Computed values

When Tl_i in thallium dysprosium selenide TlDySe2 in R-3m is calculated with r2SCAN+rVV10 with HSE06 band edges (remark: 4f levels left out), the (1+/0) CTL above the VBM is 0.97 eV, the (1+/0) CTL below the CBM is 0.73 eV, the (0/1−) CTL above the VBM is 1.53 eV and the (0/1−) CTL below the CBM is 0.17 eV.
When the (100) surface of Ga4AsP3 in P-43m (ending in half a plane of Ga over AsP, from the bulk band edges) is calculated with r²SCAN, the VBM depth below vacuum is 4.93 eV.
When V_N in Ba3Ca2N6Si2 in C2/c (site 8f at 0.06 0.45 0.37, in the growth that favours it most) is calculated with r2SCAN with HSE06 band edges, the E_f(q = +3, E_F = E_VBM) is -1.97 eV, the E_f(q = +2, E_F = E_VBM) is -1.57 eV, the E_f(q = +1, E_F = E_VBM) is -0.66 eV, the E_f(q = 0, E_F = E_VBM) is 1.69 eV and the E_f(q = -1, E_F = E_VBM) is 4.49 eV.
We ran HSE on interstitial N next to interstitial N in monoclinic HfO2 in P21/c (remark: the host may rearrange around N_i–N_i(-4); N_i–N_i(-4) may not be converged) and found that its magnetic moment (q = -4) is 0 Bohr magnetons.